With r2SCAN+rVV10, we obtain for ZrAs2Se5 (No. 164) a net spin moment of 0.00 μB per atom. With r²SCAN, we obtain for CoP2 (Pa-3) a net spin moment of 0.00 μB per atom. Calculations on CaSO4 (P3121) with r²SCAN yield a net spin moment of 0.00 μB per atom. With r²SCAN, we obtain for BeGa2SiN4 (No. 156) a net spin moment of 0.00 μB per atom. Calculations on LaFeGa4Ge2 (No. 123) with r²SCAN yield a net spin moment of 0.00 μB per atom. With r2SCAN+U, we obtain for Sr4NiO5 (Cmcm) a net spin moment of 0.00 μB per atom. Calculations on YTiN2 (Pnma) with r²SCAN yield a net spin moment of 0.00 μB per atom. With r²SCAN, we obtain for Co2MnO5(OH) (No. 1) (remark: the magnetic order is undecided) a net spin moment of 0.20 μB per atom. Calculations on WSe3 (P3) with r2SCAN+rVV10 yield a net spin moment of 0.00 μB per atom. Calculations on MoS4 (molybdenum tetrasulfide) (No. 65) with rev-vdW-DF2 yield a net spin moment of 0.00 μB per atom. With r²SCAN, we obtain for Ga2C (I-4m2) a net spin moment of 0.00 μB per atom. Calculations on Ba3MgO4 (P4/nmm) with r2SCAN+rVV10 yield a net spin moment of 0.00 μB per atom.